With r2SCAN ΔSCF on r2SCAN+rVV10 geometries, we obtain for a surface Co atom (bonded to 7 Si, and to C of the adsorbate; 0.3 Å below the adsorbate-free surface's top heavy atom) beside reacted COS (split into CO (on Co) and S (on Co and Si)) on clean CoSi2(111) with the surface stacking sequence Si/Co/Si (0.91 nm⁻² coverage) (remark: its lab check passed, but had no case like this; its calibration, in a metal, may not carry over; other products may be lower) an E_B(Co 2p3/2) (E_F = 0, calibrated to one experimental line) of 779.11 eV.